Simulation summary

## CoNiB₂ [Amm2]
WC results
remark: doubtful: it includes the strain energy of another functional's geometry
CoB–NiB mixing energy (Cmcm endmembers as reference): 4.427 meV atom⁻¹

## CoNi₃B₄ [Cm]
RPA@r2SCAN results
CoB–NiB mixing energy (Cmcm endmembers as reference): -3.675 meV atom⁻¹